At the r²SCAN level, holmium copper arsenide (HoCuAs2) (P4/nmm) shows a density of 8.54 g/cm³. At the r²SCAN+U level, nickel iridium fluoride (NiIr2F8) (C2/m) shows a density of 7.66 g/cm³. At the r²SCAN level, NbAgAu intermetallic (P4/nmm) shows a density of 12.6 g/cm³. At the r²SCAN level, Yb(NH2)2 (I4_1/amd) shows a density of 4.97 g/cm³. At the r²SCAN level, Mg2CoIn3 intermetallic (P6_3/mmc) shows a density of 6.01 g/cm³. At the r²SCAN+rVV10 level, HoPo (Fm-3m) shows a density of 10.2 g/cm³. According to r²SCAN, TiCoPt6 (P4/mmm) has a density of 17.9 g/cm³. According to r²SCAN, VCrPd4 intermetallic (P4/mmm) has a density of 10.2 g/cm³. At the r²SCAN+U level, iron aluminum oxide (Fe2AlO4) (I-4m2) shows a density of 4.72 g/cm³. According to r²SCAN+U, cobalt tantalum oxide (Co2Ta2O7) (C2/m) has a density of 6.66 g/cm³. At the r²SCAN level, MgZrPt4Zn2 (P4/mmm) (remark: elastically unstable) shows a density of 13.6 g/cm³. According to r²SCAN, La2B3C2 (Cmmm) has a density of 5.63 g/cm³. At the r²SCAN+rVV10 level, HgGeSe (Pmn2_1) (remark: elastically unstable) shows a density of 7.41 g/cm³. According to r²SCAN, Ba2Sr5CaRh intermetallic (I4mm) has a density of 3.13 g/cm³. At the r²SCAN+U level, manganese tin oxide (MnSnO3) (R-3c) shows a density of 6.23 g/cm³. According to r²SCAN+rVV10, SrPdBi2 intermetallic (P4/nmm) has a density of 9.02 g/cm³. At the r²SCAN level, barium manganese niobium sulfide (Ba2MnNbS6) (R-3m) shows a density of 4.41 g/cm³. According to r²SCAN, titanium copper gallium nitride (Ti4CuGaN2) (P-6m2) has a density of 5.79 g/cm³. At the r²SCAN level, LaTaON2 (P21/c) shows a density of 9.16 g/cm³. At the r²SCAN level, silver hafnium fluoride (Ag2HfF8) (P-3m1) (remark: elastically unstable) shows a density of 5.51 g/cm³. At the r²SCAN level, BaMg2Ge (P4/nmm) (remark: elastically unstable) shows a density of 3.75 g/cm³. According to r²SCAN, Ba2Au4InSn3 intermetallic (P-4m2) has a density of 9.69 g/cm³. According to r²SCAN+U, CoGe2F6 (C2/c) has a density of 3.97 g/cm³. According to r²SCAN, lanthanum niobium oxide (La6NbO12) (R-3) has a density of 6.08 g/cm³.